First-principles data

Crystal	Case	Functional	Remark	log10(k/s⁻¹) from the adsorbed state at 100 °C	log10(k/s⁻¹) from the adsorbed state at 200 °C	log10(k/s⁻¹) from the adsorbed state at 300 °C	log10(k/s⁻¹) from the adsorbed state at 400 °C
α-cristobalite SiO2(101) with 4.9 single silanols per nm²	reaction Zr-O-H* + LaCp3 → Zr-O-La(C5H5)2* + CpH (next cycle's ligand exchange; following O-H* + ZrCl4 → O-ZrCl3* + HCl and then O-ZrCl3* + H2O → O-ZrCl2(OH)* + HCl and then O-ZrCl2(OH)* + H2O → O-ZrCl(OH)2* + HCl and then O-ZrCl(OH)2* + H2O → O-Zr(OH)3* + HCl; the grafted Zr is bonded to one O and one OH of the surface), 1.63 nm² cell	transition-state theory on rev-vdW-DF2//r2SCAN+rVV10	r2SCAN+rVV10 missed its lab check on barriers; the products lie above the transition state	7.0	8.3	9.1	9.7